First-principles data

Formula	Space group	Method	Remark	Formation energy [eV/atom]
CrBiF6	R-3, #148	PBEsol	-	-2.6
MnCo3Fe2Ni2	P-4m2	HSE06	not the ground state; doubtful: it includes the strain energy of another functional's geometry	0.0